Sc4ZrN4 in C2/m, #12 / phonons alone in r2SCAN, at 300 K / mean free path of electrons at 300 K in r2SCAN: 11.2 nm
ScNiRhSi3 in I4/mmm, #139 / phonons alone in r2SCAN, at 300 K / mean free path of electrons at 300 K in r2SCAN: 4.8 nm
WNiB2 in Pnma, #62 / phonons alone in r2SCAN, at 300 K / mean free path of electrons at 300 K in r2SCAN: 8.5 nm
Ti3B3N in Cmcm / phonons alone in r2SCAN, at 300 K / mean free path of electrons at 300 K in r2SCAN: 7.4 nm
In3Te2 in R-3m, #166 / phonons alone in r2SCAN, at 300 K / mean free path of electrons at 300 K in r2SCAN: 7.7 nm
Li3Pd4Sn11 in Amm2, #38 / phonons alone in r2SCAN, at 300 K / mean free path of electrons at 300 K in r2SCAN: 6.5 nm
YAlGe in Cmcm, #63 / phonons alone in r2SCAN, at 300 K / mean free path of electrons at 300 K in r2SCAN: 12.7 nm
MgHf3N4 in Pm-3m, #221 / phonons alone in r2SCAN, at 300 K / mean free path of electrons at 300 K in r2SCAN: 8.1 nm
Th5Rh2 in C2/c, #15 / phonons alone in r2SCAN, at 300 K / mean free path of electrons at 300 K in r2SCAN: 1.6 nm
V2Ru2Ge in I4/mmm / phonons alone in r2SCAN, at 300 K / mean free path of electrons at 300 K in r2SCAN: 5.5 nm
NiPd3Si4 in P21/m, #11 / phonons alone in r2SCAN, at 300 K / mean free path of electrons at 300 K in r2SCAN: 9.0 nm
HoNi2B in Pnma, #62 / phonons alone in r2SCAN, at 300 K / mean free path of electrons at 300 K in r2SCAN: 1.7 nm
Ti3GaN in Cmcm / phonons alone in r2SCAN, at 300 K / mean free path of electrons at 300 K in r2SCAN: 4.6 nm
PtTe2 in P-3m1, #164 / phonons alone in r2SCAN, at 300 K (remark: relaxed again to a c axis 7% longer than its try's) / mean free path of electrons at 300 K in r2SCAN: 8.1 nm
Ti3AsN in Cmcm, #63 / phonons alone in r2SCAN, at 300 K / mean free path of electrons at 300 K in r2SCAN: 5.0 nm
ScNiGe in Pnma / phonons alone in r2SCAN, at 300 K / mean free path of electrons at 300 K in r2SCAN: 5.8 nm